Simulation summary

| Compound | Symmetry | Theory | Theoretical bandgap energy [eV] |
|---|---|---|---|
| ordered Sr$_{0.9375}$Ca$_{0.0625}$Cu$_2$O$_2$ | C2 | B3LYP | 3.72 |